With r²SCAN, we obtain for the (100) surface plane of BaSc2Se4 (space group Pnma, no. 62) a surface energy γ of 0.54 J m⁻².

With r²SCAN, we obtain for Y2Zn16Al (space group R3m, no. 160) a ΔHf of -0.28 eV per atom.